Task: estimate the DFT-r2SCAN result for YAuZn (P63/mmc).
Answer: real relative permittivity (n² − k²) at 633 nm -7.3 and imaginary part of the relative permittivity at 633 nm 12

Q: What does DFT-r2SCAN give for tetragonal Li<sub>2</sub>Sc<sub>2</sub>PdPtAl<sub>2</sub> (P-4m2, #115)?
A: The real relative permittivity (n² − k²) at 633 nm is 21 and the imaginary part of the relative permittivity at 633 nm is 15.

Task: estimate the DFT-r2SCAN result for hexagonal TbIrIn (P-62m, #189).
Answer: real relative permittivity (n² − k²) at 633 nm -0.75 and imaginary part of the relative permittivity at 633 nm 14

Task: estimate the DFT-r2SCAN result for SrPt4Si4 (I4/m).
Answer: real relative permittivity (n² − k²) at 633 nm 13 and imaginary part of the relative permittivity at 633 nm 8.9

Q: What does DFT-r2SCAN give for monoclinic TaPd<sub>8</sub>Zn<sub>2</sub> (C2/m, #12)?
A: The real relative permittivity (n² − k²) at 633 nm is -0.41 and the imaginary part of the relative permittivity at 633 nm is 29.

Task: estimate the DFT-r2SCAN result for tetragonal Th<sub>3</sub>AlC<sub>3</sub> (P4/mmm, #123).
Answer: real relative permittivity (n² − k²) at 633 nm 2.6 and imaginary part of the relative permittivity at 633 nm 14

Q: What does DFT-r2SCAN give for hexagonal BaPd<sub>3</sub>In<sub>2</sub> (P6/mmm, #191)?
A: The real relative permittivity (n² − k²) at 633 nm is -6.5 and the imaginary part of the relative permittivity at 633 nm is 11.

Task: estimate the DFT-r2SCAN result for tetragonal Fe<sub>2</sub>NiAu (P4/mmm, #123).
Answer: real relative permittivity (n² − k²) at 633 nm -8.3 and imaginary part of the relative permittivity at 633 nm 20

Task: estimate the DFT-r2SCAN result for tetragonal Sc<sub>3</sub>Bi (I4/mmm, #139).
Answer: real relative permittivity (n² − k²) at 633 nm 4.0 and imaginary part of the relative permittivity at 633 nm 17

Task: estimate the DFT-r2SCAN result for TiNbPdCu (P4mm).
Answer: real relative permittivity (n² − k²) at 633 nm -0.53 and imaginary part of the relative permittivity at 633 nm 30

Task: estimate the DFT-r2SCAN result for CaRhSn (P-62m).
Answer: real relative permittivity (n² − k²) at 633 nm -5.4 and imaginary part of the relative permittivity at 633 nm 19

Task: estimate the r2SCAN+rVV10 result for monoclinic Mo<sub>2</sub>TeSe<sub>3</sub> (Pm, #6).
Answer: real relative permittivity (n² − k²) at 633 nm 12 and imaginary part of the relative permittivity at 633 nm 7.7

Q: What does DFT-r2SCAN give for tetragonal Nb<sub>4</sub>GaSi (P4/mcc, #124)?
A: The real relative permittivity (n² − k²) at 633 nm is 1.3 and the imaginary part of the relative permittivity at 633 nm is 26.

Q: What does DFT-r2SCAN give for SrLa2YIr (P4/mmm)?
A: The real relative permittivity (n² − k²) at 633 nm is 1.8 and the imaginary part of the relative permittivity at 633 nm is 15.

Task: estimate the DFT-r2SCAN result for tetragonal PtCuAuIn (I-4m2, #119).
Answer: real relative permittivity (n² − k²) at 633 nm -5.4 and imaginary part of the relative permittivity at 633 nm 11

Task: estimate the DFT-r2SCAN result for Sc2Rh5Sb (Pbam).
Answer: real relative permittivity (n² − k²) at 633 nm 8.0 and imaginary part of the relative permittivity at 633 nm 29

Task: estimate the DFT-r2SCAN result for orthorhombic Co<sub>2</sub>ZnIn (Pmmm, #47).
Answer: real relative permittivity (n² − k²) at 633 nm 4.1 and imaginary part of the relative permittivity at 633 nm 11

Task: estimate the r2SCAN+rVV10 result for monoclinic RhS<sub>4</sub> (P2<sub>1</sub>/c, #14).
Answer: real relative permittivity (n² − k²) at 633 nm 4.3 and imaginary part of the relative permittivity at 633 nm 12

Task: estimate the DFT-r2SCAN result for tetragonal Ti<sub>5</sub>TaOs<sub>4</sub> (P4/mmm, #123).
Answer: real relative permittivity (n² − k²) at 633 nm 23 and imaginary part of the relative permittivity at 633 nm 25

Task: estimate the DFT-r2SCAN result for tetragonal NbV<sub>5</sub>Sb<sub>2</sub> (P-4m2, #115).
Answer: real relative permittivity (n² − k²) at 633 nm -2.0 and imaginary part of the relative permittivity at 633 nm 32

Task: estimate the DFT-r2SCAN result for cubic Cu<sub>3</sub>AuSn (P2<sub>1</sub>3, #198).
Answer: real relative permittivity (n² − k²) at 633 nm -19 and imaginary part of the relative permittivity at 633 nm 11

Task: estimate the DFT-r2SCAN result for Sc5Ni4Al (P4/mmm).
Answer: real relative permittivity (n² − k²) at 633 nm 1.1 and imaginary part of the relative permittivity at 633 nm 10

Task: estimate the DFT-r2SCAN result for tetragonal Sc<sub>4</sub>RuIr<sub>3</sub> (I4/mmm, #139).
Answer: real relative permittivity (n² − k²) at 633 nm -8.1 and imaginary part of the relative permittivity at 633 nm 13

Task: estimate the DFT-r2SCAN result for orthorhombic Y<sub>2</sub>GaAl<sub>3</sub> (Pmm2, #25).
Answer: real relative permittivity (n² − k²) at 633 nm 6.3 and imaginary part of the relative permittivity at 633 nm 22